Computed values

crystal & space group & case & theory & remark & ⁷³Ge Fermi contact hyperfine interaction [MHz] & anisotropic ⁷³Ge hyperfine coupling constant b (A∥ = a + 2b) [MHz] \\
\hline
diamond-cubic germanium & No. 227 & Sb–vacancy pair, at the measured lattice, charge 0, spin 1/2, about Cs symmetry, nucleus: Ge with 3 Ge at 2.47 Å, with the most spin & DD-PBE0 on HSE06 geometries & the isotropic part lacks core polarization & -139 & -16.3 \\
zinc-blende SiGe & - & substitutional Fe on the Si site, an ordered alloy, charge -2, spin 2, about Td symmetry, nucleus: Ge with 4 Si at 2.40 Å, 9.09 Å from the atom with the most spin, mean of 12 alike & DD-PBE0 on HSE06 geometries & the isotropic part lacks core polarization & 1.22 & -0.02 \\
rutile germanium oxide & No. 136 & missing O atom complexed with substitutional Ga on the Ge site, charge 0, spin 1/2, about Cs symmetry, nucleus: Ge with 6 O at 1.88 to 1.90 Å, 3.41 Å from the atom with the most spin & DD-PBE0 on HSE06 geometries & this charge is never the stable one; the isotropic part lacks core polarization & -37.6 & -1.24 \\
α-aluminium oxide & No. 167 & substitutional Ge on the Al site complexed with substitutional Ga on the Al site, charge 0, spin 1/2, about C3 symmetry, nucleus: Ge with 6 O at 1.97 to 2.12 Å, part of the defect and with the most spin & PBEsol on HSE06 geometries & this charge is never the stable one; the isotropic part lacks core polarization & -1475 & -0.29 \\